copper (Fm-3m), solute Si on the (111) surface, Si dopant occupying a step-edge Cu lattice site, one dopant per 7.6 Å step length, non-reconstructed (332) vicinal slab, 11.7 Å terraces, close-packed B-step with a triangular microfacet / PBEsol (remark: converged only to about 0.04 eV) / work-function shift Δφ with respect to the clean surface 0.12 eV